{"compound": "monoclinic HgReO₄", "space_group": "#14", "method": "HSE06", "electronic part of the relative permittivity (ε_el)": 3.83, "n": 1.96, "optical anisotropy Δn": 0.141, "reflectivity below the band gap": 0.105, "electronic polarizability α_e [Å³ per formula unit]": 11.4}
{"compound": "trigonal Ba₂SrSi₆O₁₂N₂", "space_group": "#147", "method": "r2SCAN", "electronic part of the relative permittivity (ε_el)": 2.93, "ionic contribution to the dielectric constant": 6.82, "n": 1.71, "optical anisotropy Δn": 0.001, "reflectivity below the band gap": 0.069, "electronic polarizability α_e [Å³ per formula unit]": 29.1}
{"compound": "monoclinic Al₂TiCl₈", "space_group": "#15", "method": "r²SCAN+U+rVV10 and HSE06", "electronic part of the relative permittivity (ε_el)": 2.71, "ionic contribution to the dielectric constant": 1.15, "n": 1.64, "optical anisotropy Δn": 0.070, "reflectivity below the band gap": 0.059, "electronic polarizability α_e [Å³ per formula unit]": 24.4}
{"compound": "monoclinic Ba₂Sn₃O₈", "space_group": "#12", "method": "r2SCAN", "electronic part of the relative permittivity (ε_el)": 3.53, "ionic contribution to the dielectric constant": 6.38, "n": 1.88, "optical anisotropy Δn": 0.084, "reflectivity below the band gap": 0.093, "electronic polarizability α_e [Å³ per formula unit]": 23.0}
{"compound": "orthorhombic PbNi(SeO₃)₂", "space_group": "#36", "method": "r²SCAN+U and HSE06", "electronic part of the relative permittivity (ε_el)": 3.89, "ionic contribution to the dielectric constant": 12.7, "n": 1.97, "optical anisotropy Δn": 0.113, "reflectivity below the band gap": 0.107, "electronic polarizability α_e [Å³ per formula unit]": 17.0}
{"compound": "orthorhombic Ba₃SnS₄", "space_group": "#25", "method": "r²SCAN and r²SCAN+rVV10", "electronic part of the relative permittivity (ε_el)": 6.11, "ionic contribution to the dielectric constant": 25.1, "n": 2.47, "optical anisotropy Δn": 0.233, "reflectivity below the band gap": 0.180, "electronic polarizability α_e [Å³ per formula unit]": 37.0}
{"compound": "monoclinic SrBiO₂(NO₃)", "space_group": "#8", "method": "r2SCAN", "electronic part of the relative permittivity (ε_el)": 3.43, "ionic contribution to the dielectric constant": 6.37, "n": 1.85, "optical anisotropy Δn": 0.135, "reflectivity below the band gap": 0.089, "electronic polarizability α_e [Å³ per formula unit]": 12.8}
{"compound": "chalcopyrite CuBSe₂", "space_group": "#122", "method": "HSE06", "electronic part of the relative permittivity (ε_el)": 7.82, "n": 2.80, "optical anisotropy Δn": 0.019, "reflectivity below the band gap": 0.224, "electronic polarizability α_e [Å³ per formula unit]": 11.2}
{"compound": "hexagonal PrZn₃P₃", "space_group": "#194", "method": "r2SCAN", "remark": "has imaginary modes", "electronic part of the relative permittivity (ε_el)": 12.9, "n": 3.59, "optical anisotropy Δn": 0.077, "reflectivity below the band gap": 0.318, "electronic polarizability α_e [Å³ per formula unit]": 27.0, "highest polar longitudinal optical phonon frequency [cm⁻¹]": 351}
{"compound": "monoclinic Bi₂W₃O₁₀(TeO₃)₂", "space_group": "#15", "method": "r2SCAN", "electronic part of the relative permittivity (ε_el)": 5.25, "ionic contribution to the dielectric constant": 28.2, "n": 2.29, "optical anisotropy Δn": 0.105, "reflectivity below the band gap": 0.154, "electronic polarizability α_e [Å³ per formula unit]": 44.8}
{"compound": "orthorhombic FeIn₂SbO₇", "space_group": "#74", "method": "HSE06", "electronic part of the relative permittivity (ε_el)": 4.58, "n": 2.14, "optical anisotropy Δn": 0.015, "reflectivity below the band gap": 0.132, "electronic polarizability α_e [Å³ per formula unit]": 16.6}
{"compound": "orthorhombic LaLuO₃", "space_group": "#62", "method": "r2SCAN", "electronic part of the relative permittivity (ε_el)": 4.37, "ionic contribution to the dielectric constant": 28.0, "n": 2.09, "optical anisotropy Δn": 0.053, "reflectivity below the band gap": 0.124, "electronic polarizability α_e [Å³ per formula unit]": 9.24}